First-principles data

the platinum iridium oxide PtIrO₄ (Cmmm) was studied in DFT-r2SCAN, where its principal EFG component Vzz at the Ir site equals 16.7 ×10²¹ V/m², its EFG asymmetry parameter η at the Ir site equals 0.76, its absolute value of eQV_zz/h at the iridium nucleus equals 330 MHz and its highest-frequency Ir NQR line equals 180 MHz.

Within r2SCAN+rVV10, FrAuCl4 (C2/c) is found to have a principal EFG component Vzz at the Au site of 3.80 ×10²¹ V/m², an EFG asymmetry parameter η at the Au site of 0.87, an absolute value of eQV_zz/h at the gold nucleus of 50.3 MHz and a highest-frequency Au NQR line of 28.1 MHz.

Within DFT-r2SCAN, intermetallic YCuAu (Cmcm) is found to have a principal EFG component Vzz at the Au site of -18.1 ×10²¹ V/m², an EFG asymmetry parameter η at the Au site of 0.01, an absolute value of eQV_zz/h at the gold nucleus of 239 MHz and a highest-frequency Au NQR line of 120 MHz.

intermetallic Hf₃NiAu₂Zn₃ (P6̄2m) was studied in DFT-r2SCAN, where its principal EFG component Vzz at the Hf site equals 8.89 ×10²¹ V/m², its EFG asymmetry parameter η at the Hf site equals 0.32, its absolute value of eQV_zz/h at the hafnium nucleus equals 724 MHz and its highest-frequency Hf NQR line equals 154 MHz.

intermetallic LaPt₂Zn₃ (P6/mmm) was studied in DFT-r2SCAN, where its principal EFG component Vzz at the Pt site equals 0.65 ×10²¹ V/m² and its EFG asymmetry parameter η at the Pt site equals 0.00.

Sr2AuZn3Ge4 (P-4m2) was studied in DFT-r2SCAN, where its principal EFG component Vzz at the Au site equals -7.03 ×10²¹ V/m² and its EFG asymmetry parameter η at the Au site equals 0.00.

Within DFT-r2SCAN, intermetallic Mn₃Ir (Pmmn) is found to have a principal EFG component Vzz at the Ir site of 9.30 ×10²¹ V/m², an EFG asymmetry parameter η at the Ir site of 0.33, an absolute value of eQV_zz/h at the iridium nucleus of 184 MHz and a highest-frequency Ir NQR line of 93.5 MHz.

Within DFT-r2SCAN, intermetallic Sr₂PtZn₇ (P4̄m2) is found to have a principal EFG component Vzz at the Pt site of 3.48 ×10²¹ V/m² and an EFG asymmetry parameter η at the Pt site of 0.00.

intermetallic Mg₄AuIn₃ (P4/mmm) was studied in DFT-r2SCAN, where its principal EFG component Vzz at the Au site equals 8.36 ×10²¹ V/m², its EFG asymmetry parameter η at the Au site equals 0.00, its absolute value of eQV_zz/h at the gold nucleus equals 111 MHz and its highest-frequency Au NQR line equals 55.3 MHz.

Within DFT-r2SCAN, intermetallic Li₄Pt₂CdZn (P4̄m2) is found to have a principal EFG component Vzz at the Pt site of 2.89 ×10²¹ V/m² and an EFG asymmetry parameter η at the Pt site of 0.74.

intermetallic Ca₂ScAu₂ (P4/mbm) was studied in DFT-r2SCAN, where its principal EFG component Vzz at the Au site equals -7.39 ×10²¹ V/m², its EFG asymmetry parameter η at the Au site equals 0.24, its absolute value of eQV_zz/h at the gold nucleus equals 97.7 MHz and its highest-frequency Au NQR line equals 49.3 MHz.

Within DFT-r2SCAN, intermetallic LaScPt₂Sn₂ (P3̄m1) is found to have a principal EFG component Vzz at the Pt site of 17.9 ×10²¹ V/m² and an EFG asymmetry parameter η at the Pt site of 0.00.

Within DFT-r2SCAN, intermetallic CaMgAuGa (C2/m) is found to have a principal EFG component Vzz at the Au site of 12.0 ×10²¹ V/m², an EFG asymmetry parameter η at the Au site of 0.95, an absolute value of eQV_zz/h at the gold nucleus of 159 MHz and a highest-frequency Au NQR line of 90.4 MHz.

Within DFT-r2SCAN, LaIrAsO (P4/nmm) is found to have a principal EFG component Vzz at the Ir site of 2.90 ×10²¹ V/m² and an EFG asymmetry parameter η at the Ir site of 0.00.

intermetallic Zr₄IrAu (P4/mmm) was studied in DFT-r2SCAN, where its principal EFG component Vzz at the Ir site equals -12.4 ×10²¹ V/m², its EFG asymmetry parameter η at the Ir site equals 0.00, its absolute value of eQV_zz/h at the iridium nucleus equals 245 MHz, its highest-frequency Ir NQR line equals 122 MHz, its principal EFG component Vzz at the Au site equals -19.4 ×10²¹ V/m² and its EFG asymmetry parameter η at the Au site equals 0.00.

intermetallic LaPtAuSn₂ (P2₁/m) was studied in DFT-r2SCAN, where its principal EFG component Vzz at the Pt site equals -3.54 ×10²¹ V/m² and its EFG asymmetry parameter η at the Pt site equals 0.25.

La2YCu (P4mm) was studied in DFT-r2SCAN, where its principal EFG component Vzz at the Y site equals 4.03 ×10²¹ V/m², its principal EFG component Vzz at the Cu site equals -1.19 ×10²¹ V/m², its EFG asymmetry parameter η at the Cu site equals 0.00, its absolute value of eQV_zz/h at the copper nucleus equals 6.36 MHz and its highest-frequency Cu NQR line equals 3.18 MHz.

the lanthanum platinum gold germanide La₂Pt₃AuGe₄ (P4̄m2) was studied in DFT-r2SCAN, where its principal EFG component Vzz at the Au site equals -5.84 ×10²¹ V/m² and its EFG asymmetry parameter η at the Au site equals 0.00.

intermetallic Y₈PtGa₂ (C2/m) was studied in DFT-r2SCAN, where its principal EFG component Vzz at the Pt site equals -2.74 ×10²¹ V/m² and its EFG asymmetry parameter η at the Pt site equals 0.05.

Within DFT-r2SCAN, intermetallic Ba₃AgAu (P1̄) is found to have a principal EFG component Vzz at the Au site of -10.5 ×10²¹ V/m², an EFG asymmetry parameter η at the Au site of 0.40, an absolute value of eQV_zz/h at the gold nucleus of 139 MHz and a highest-frequency Au NQR line of 71.4 MHz.

Within DFT-r2SCAN, intermetallic La₂IrCu₂ (C2/m) is found to have a principal EFG component Vzz at the Ir site of -31.2 ×10²¹ V/m², an EFG asymmetry parameter η at the Ir site of 0.77, an absolute value of eQV_zz/h at the iridium nucleus of 615 MHz and a highest-frequency Ir NQR line of 336 MHz.

the barium palladium gold germanide Ba₂Pd₆AuGe (C2/m) was studied in DFT-r2SCAN, where its principal EFG component Vzz at the Au site equals -37.4 ×10²¹ V/m² and its EFG asymmetry parameter η at the Au site equals 0.24.

Within DFT-r2SCAN, the strontium platinum copper germanide SrPtCuGe₂ (I4̄m2) is found to have a principal EFG component Vzz at the Pt site of 1.56 ×10²¹ V/m² and an EFG asymmetry parameter η at the Pt site of 0.00.

Within DFT-r2SCAN, CrAs₂F (P1̄) is found to have a principal EFG component Vzz at the Cr site of 0.87 ×10²¹ V/m², an EFG asymmetry parameter η at the Cr site of 0.51, an absolute value of eQV_zz/h at the chromium nucleus of 3.16 MHz, a highest-frequency Cr NQR line of 1.64 MHz, a principal EFG component Vzz at the F site of 12.0 ×10²¹ V/m² and an EFG asymmetry parameter η at the F site of 0.04.

Ni3Pt (Pmmm) was studied in DFT-r2SCAN, where its principal EFG component Vzz at the Pt site equals -9.55 ×10²¹ V/m² and its EFG asymmetry parameter η at the Pt site equals 0.86.

Within DFT-r2SCAN, intermetallic La₄Pd₃Au (Pmm2) is found to have a principal EFG component Vzz at the Au site of 17.8 ×10²¹ V/m², an EFG asymmetry parameter η at the Au site of 0.03, an absolute value of eQV_zz/h at the gold nucleus of 235 MHz and a highest-frequency Au NQR line of 118 MHz.

Within DFT-r2SCAN, Mg2NiAuN (P4/mmm) is found to have a principal EFG component Vzz at the Au site of -8.24 ×10²¹ V/m², an EFG asymmetry parameter η at the Au site of 0.03, an absolute value of eQV_zz/h at the gold nucleus of 109 MHz and a highest-frequency Au NQR line of 54.5 MHz.

Within DFT-r2SCAN, the neodymium gold germanide NdAu₂Ge₂ (I4/mmm) is found to have a principal EFG component Vzz at the Au site of -9.03 ×10²¹ V/m², an EFG asymmetry parameter η at the Au site of 0.00, an absolute value of eQV_zz/h at the gold nucleus of 119 MHz and a highest-frequency Au NQR line of 59.7 MHz.

intermetallic IrAgBi₆ (C2/m) was studied in r2SCAN+rVV10, where its principal EFG component Vzz at the Ir site equals -4.45 ×10²¹ V/m², its EFG asymmetry parameter η at the Ir site equals 0.38, its absolute value of eQV_zz/h at the iridium nucleus equals 87.9 MHz, its highest-frequency Ir NQR line equals 45.0 MHz, its principal EFG component Vzz at the Ag site equals 1.85 ×10²¹ V/m² and its EFG asymmetry parameter η at the Ag site equals 0.18.

Within DFT-r2SCAN, AuAsO₄ (C2/c) is found to have a principal EFG component Vzz at the Au site of -4.58 ×10²¹ V/m², an EFG asymmetry parameter η at the Au site of 0.92, an absolute value of eQV_zz/h at the gold nucleus of 60.6 MHz and a highest-frequency Au NQR line of 34.3 MHz.

intermetallic Ti₂PtCu₃ (Fddd) was studied in DFT-r2SCAN, where its principal EFG component Vzz at the Pt site equals 12.7 ×10²¹ V/m² and its EFG asymmetry parameter η at the Pt site equals 0.81.

Co(CO3)(O2) (P1) was studied in r2SCAN+U+rVV10, where its principal EFG component Vzz at the Co site equals 10.2 ×10²¹ V/m², its EFG asymmetry parameter η at the Co site equals 0.16, its absolute value of eQV_zz/h at the cobalt nucleus equals 103 MHz, its highest-frequency Co NQR line equals 22.1 MHz, its principal EFG component Vzz at the C site equals 2.95 ×10²¹ V/m² and its EFG asymmetry parameter η at the C site equals 0.40.